Calculated properties

With harmonic transition-state theory on RPBE//rev-vdW-DF2, we obtain for the decomposition of surface-bound MoCl₄ to surface-bound MoCl₃ and Cl on Mo(110) with 10.7 coadsorbed CO per nm² (1.12 nm² cell) (remark: the saddle has no imaginary mode on a rigid slab; may be too fast, as any rise to the separated fragments isn't counted) a log10 γ (reaction probability per gas-phase collision with the surface, no blocking by the layer, 300 °C) of -35.1. Calculations on a P vacancy neighboring interstitial H in GaP (charge -1, spin 1/2, about Cs symmetry, nucleus: Ga with 1 H at 2.29 Å and 3 P at 2.39 to 2.40 Å, with the most spin) with PBEsol on HSE06 geometries (remark: the isotropic part lacks core polarization) yield an isotropic hyperfine parameter a(⁶⁹Ga) of 2028 MHz and an axial hyperfine coupling constant b of ⁶⁹Ga (with A∥ = a + 2b) of 60.6 MHz. With PBEsol on r2SCAN geometries, we obtain for vacancy-mediated Sc diffusion in Ru₂Al₃ (I4/mmm, no. 139) (on Ru's site, paired with a vacancy of Ru) (remark: not checked against measurements; a structure wasn't relaxed in its final electronic state; an upper bound; activation energies built on it missed their lab check) a migration barrier within the (001) plane of 3.08 eV, an E_m (3D), upper bound of 8.58 eV and an E_saddle,max (solute hops) − E_min (solute–vacancy pair) of 2.42 eV. Calculations on substitutional Mg neighboring a single vacancy in diamond (C) (net spin 2 μB at charge -2 and 1 μB at charge -3) with HSE06 hybrid DFT (remark: an unsure charge correction; such energies were too low in their lab check) yield a classical (Franck-Condon) emission energy for radiative electron capture at charge -2 of 0.99 eV, a vertical photoionization energy for electron emission from charge state -3 of 1.08 eV, a vertical optical emission energy, defect to valence band, charge -3 before capture of 4.21 eV and a vertical absorption energy for exciting a valence band electron to the defect at charge -2 of 4.30 eV. With HSE06 hybrid DFT, we obtain for a Pt dopant on a Ga site in GaN (charge -1, spin 1, about C3v symmetry, nucleus: N with 3 Ga at 1.90 to 1.91 Å and 1 Pt at 2.18 Å, 2.18 Å from the atom with the most spin, mean of 3 alike) a smallest-magnitude principal value of the ¹⁴N hyperfine tensor of 11.5 MHz, a principal component of A(¹⁴N) with the second-largest magnitude of 12.6 MHz, a principal ¹⁴N hyperfine coupling constant of largest magnitude of 24.5 MHz and a core-polarization contribution to the ¹⁴N isotropic hyperfine coupling constant of -4.49 MHz. With r2SCAN + Landauer transport, we obtain for Al-site Si in the Σ5 (210)/[001] symmetric tilt GB of NiAl with the CsCl structure (2.73 solute atoms per nm²) (remark: this method missed its lab check on pure metals' clean boundaries; may not be converged) a solute contribution to the specific grain boundary resistance of 0.060 fΩ m², a RA product of 0.877 fΩ m², a R̄ of 47.2 % and a conductance per area from the Landauer formula of 0.5378 ×10¹⁵ S/m². Calculations on HF-exposed fluorinated α-Al₂O₃(0001) (starting surface 15.3 bridging F/nm², HF uptake 5.8 per nm²) (1.37 nm² cell) with r2SCAN+rVV10 (remark: a rebuilt layer, which a real surface needn't reach) yield a mean net Bader charge before modification, lifted surface Al atoms bonded to 3 added F atoms of 2.62 e, a mean q_Bader(Al) after modification, lifted surface Al bonded to 3 added F atoms of 2.65 e, a mean length of the intact back bonds to F before the modification (lifted surface Al bonded to 3 F of the added atoms) of 1.816 Å and a mean length of the intact back bonds to F after the modification (lifted surface Al bonded to 3 F of the added atoms) of 1.815 Å. Calculations on the band of the torsion of OH bonded to Ga (one mode per cell) at the reacting site before the step O-HfCl3* + H2O → O-HfCl2(OH)* + HCl (earlier: HfCl4 binds at O-H and loses Cl as HCl) on amorphous InGaZnO₄ surface model (OH coverage = 6.9 nm⁻²) (1.2 nm² cell) with rev-vdW-DF2 (remark: not checked against measurements; one small patch, and a learned potential made the glass; other bonds also changed, which the equation doesn't show) yield an infrared band strength per cell for out-of-plane polarisation of 6.8 km/mol. With ωB97X-D3(BJ), we obtain for the reactant complex of the gas-phase abstraction Ni(Me-amd)2 + H → Ni(CH3NC(CH3)NCH2)(Me-amd) + H2 (doublet; Me-amd: N,N'-dimethylacetamidinate) a S − S(separated reactants) at 298 K and 1 bar of -90.2 J/(mol K), a bond length d_Ni–H of the additional bond between the two reacting species of 1.44 angstrom, a Ni-H MBO (additional reactant–reactant bond) of 0.91, an overall charge on the first reactant's atoms by Hirshfeld (stockholder) partitioning of 0.05 e and an excess of spin-up over spin-down electrons on the first reactant's atoms of 1.05. Calculations on an O atom (of a hydroxyl; neighbours In at 2.25 Å (which has 5 O), In at 2.29 Å (6 O), In at 2.32 Å (6 O); H at 0.971 Å; 0.97 Å from the defect) at interstitial H (charge +1; as a hydroxyl; nearest metals Zn at 2.4 Å, In at 2.6 Å, Zn at 2.8 Å, In at 2.9 Å and In at 2.9 Å) in amorphous oxide of In and Zn in the atomic ratio 2:1 with LAK with a full core hole on r2SCAN geometries (remark: such values missed their lab check; a learned potential made the glass) yield an E_onset(with defect) − E_onset(without defect) for the same atom's O K-edge absorption of 2.27 eV and a shift of the intensity-weighted mean energy of the O K-edge absorption vs. the same atom with the defect absent of 1.22 eV. With r2SCAN meta-GGA, we obtain for a Mo vacancy neighboring interstitial H in 2H-MoS₂ (P6₃/mmc, no. 194) (2H polytype, at the measured lattice, charge -3, Cs symmetry, local vibrational mode: the 3rd highest of 3, a bend or wag of H across its bond to S) (remark: the structure may be metastable in r2SCAN) a fractional contribution of the defect's hydrogen atom to the kinetic energy of the mode of 0.95, a squared amplitude of the normalised mass-weighted eigenvector on one S atom at a distance of 1.35 Å from the defect H of 0.04 and a vibration angle of the defect's H atom with respect to the c-axis of 89 °. Calculations on a C atom (bonded to N and 3 C) of intact adsorbed tBuNH2 on am-HfO₂ with a surface OH concentration of 6.7 per nm² (coverage 0.84 per nm²) with HSE06 ΔSCF on r2SCAN+rVV10 geometries (remark: not checked against measurements; one small patch, and a learned potential made the glass) yield a core-level C 1s binding-energy shift (relative to C bonded to N and 3 C in gaseous tBuNH2) of -0.43 eV.